{"formula": "ThPaAl4", "sg": "F-43m", "xc": "DFT-PBEsol", "electrical resistivity due to phonon scattering at 300 K along the least resistive direction [μΩ·cm]": 43.11, "resistivity anisotropy ρ_max/ρ_min": 1.00, "electron-phonon resistivity at 77 K in the Ziman approximation [μΩ·cm]": 8.69, "phonon-limited (1/ρ)(dρ/dT) at T = 300 K [% per K]": 0.35, "electron momentum relaxation time at 300 K (Drude model) [fs]": 7.9, "plasma frequency (PBEsol) [eV]": 3.78}
{"formula": "BeGaAlSe4", "sg": "I-4", "xc": "DFT (r2SCAN)", "formation energy [eV atom⁻¹]": -0.89}
{"formula": "AgMnBr3", "sg": "R-3", "xc": "r2SCAN+U+rVV10", "D_calc [g/cm^3]": 5.14}
{"formula": "Cd3MnS4", "sg": "P3m1", "xc": "r2SCAN+rVV10", "magnetic moment [μ_B/atom]": 0.00}